Computed values

near-interfacial O_i defect in an a-HfO₂/a-SiO₂ stack (1.0 Å into the amorphous HfO2 from interface 2, bonded to 2 Hf + 1 O at charge +2, bonded to 2 Hf + 1 Si at charge -2) was studied in TASK (remark: one site in one model; one charge is only metastable; the glass itself may hold the carrier; the defect moves or rebonds away from this site; the same calculation in HSE06 missed its lab check), where its E(+1/0) − E_V, with E_V of amorphous HfO₂ equals -0.31 eV.